{"formula": "In₂GaAlO₆", "sg": "P6̄m2", "case": "(0001) in-plane biaxial strain of -1.5%", "xc": "GW (G₀W₀@PBE)", "computed smallest direct gap [eV]": 3.538}
{"formula": "PbSrHfNbO6", "sg": "F-43m", "case": "-1.5% biaxial strain in the (001) plane", "xc": "DFT (PBE)", "computed electronic band gap [eV]": 0.00}
{"formula": "NaLiCrO₄", "sg": "Cmcm", "case": "under +2.25% shear between [001] and [100]", "xc": "PET-OMat-S (machine-learned potential)", "strain energy [meV atom⁻¹]": 0.532, "σ_shear [GPa]": 0.568}
{"formula": "Ir", "xc": "DFT (PBE)", "K0 [GPa]": 349, "experiment": "bulk modulus = 370 GPa (polycrystal, 298 K)"}